Simulation summary

r2SCAN+rVV10 gives glassy Ti₀.₈₁Bi₀.₁₉O₁.₉₀₅ (remark: a learned potential made the glass) a ρ of 5.085 g/cc, a Young modulus of 116 GPa, an average number of nearest neighbors per cation of 5.77, an average bond length of 2.022 Å and an energy of formation from the elements of -3.00 eV per atom.
r2SCAN+rVV10 gives amorphous Hf78La12Lu10 oxynitride with 50% N (remark: a learned potential made the glass) a ρ of 9.417 g/cc, a Young modulus of 142 GPa, an average number of nearest neighbors per cation of 5.85, an average bond length of 2.200 Å and an energy of formation from the elements of -2.69 eV per atom.
r2SCAN+rVV10 gives amorphous As30Se50Te20 (remark: a learned potential made the glass) a ρ of 4.723 g/cc, a Young modulus of 16.1 GPa, a CN_avg of 2.34, an average bond length of 2.496 Å and an energy of formation from the elements of 0.00759 eV per atom.
r2SCAN+rVV10 gives amorphous Si54La40Sr6 oxide (remark: a learned potential made the glass) a ρ of 4.358 g/cc, a Young modulus of 77.7 GPa, an average number of nearest neighbors per cation of 5.45, an average bond length of 2.162 Å and an energy of formation from the elements of -3.36 eV per atom.
r2SCAN predicts that a-Fe₀.₈₃B₀.₁₇ (remark: a learned potential made the glass) has a ρ of 7.418 g/cc, a CN_avg of 12.3, an average bond length of 2.490 Å and an energy of formation from the elements of 0.0452 eV per atom.
r2SCAN+rVV10 gives glassy Si₀.₆₆Al₀.₃₄O₁.₈₃ (remark: a learned potential made the glass) a ρ of 2.376 g/cc, a Young modulus of 80.8 GPa, an average number of nearest neighbors per cation of 4.01, an average bond length of 1.667 Å and an energy of formation from the elements of -2.99 eV per atom.
r2SCAN+rVV10 gives glassy LaHfOxNy (La:Hf = 60:40, O:N = 70:30) (remark: a learned potential made the glass) a ρ of 7.415 g/cc, a Young modulus of 92.9 GPa, an average number of nearest neighbors per cation of 6.01, an average bond length of 2.361 Å and an energy of formation from the elements of -3.04 eV per atom.
r2SCAN gives amorphous Co39Fe35Si14Nb12 (remark: a learned potential made the glass) a ρ of 7.850 g/cc, a CN_avg of 12.6, an average bond length of 2.598 Å and an energy of formation from the elements of -0.0549 eV per atom.